| formula | system | functional | remark | result |
|---|---|---|---|---|
| bare W(110) | H2 adsorbed on a full inhibitor layer of 1,3-dimethylimidazol-2-ylidene (bound by IMe → C5H7N2* + ½ H2; 3.4 per nm²), 1.48 nm² cell, gas at 10 Pa | transition-state theory on rev-vdW-DF2//r²SCAN+rVV10 | r2SCAN+rVV10 missed its lab check on layers' densities and losses | log10 of the equilibrium fractional coverage by the intact molecule, ignoring reactions (250 °C) -7.4 |
| non-crystalline SiO2 with 4.1 surface OH groups per square nanometer | reaction O-H* + AlHMe2 → O-AlHMe* + CH4 (AlHMe2 = hydridodimethylaluminium), surface cell area 1.45 nm², p = 10 Pa | transition-state theory on rev-vdW-DF2//r²SCAN+rVV10 | this method missed its lab check on sticking probabilities; one patch of a glass that a learned potential made; the slab has a lower form | Arrhenius activation energy of the reaction from the adsorbed state (250 °C) 0.23 eV; log10 of the rate constant of the reaction from the adsorbed state in s⁻¹ (250 °C) 10.2; log10 of the reverse rate constant in s⁻¹ (250 °C) 1.6; log10 of the reaction probability per collision (250 °C) 0.0 |
| bare Ir(111) | MoO2Cl2 adsorbed on a full inhibitor layer of (dimethylamino)trimethylsilane (bound by SiMe3(NMe2) → SiC5H14N* + ½ H2; 1.9 per nm²), less one molecule per cell,, 1.59 nm² cell | r²SCAN+rVV10 | not checked against measurements | molecular adsorption energy (negative if bound) -2.59 eV |
| bare amorphous HfO2 | reaction Hf(NMe2)4 → Hf(NMe2)3* + NMe2* (Hf(NMe2)4 = tetrakis(dimethylamido)hafnium) at a full inhibitor layer of butanethiol (bound by BuSH → C4H9S* + H*; 0.8 per nm²), 1.19 nm² cell | optB88-vdW//r²SCAN+rVV10 | not checked against measurements; one patch of a glass that a learned potential made | reaction energy (from the separated reactants to the adsorbed products) -2.34 eV |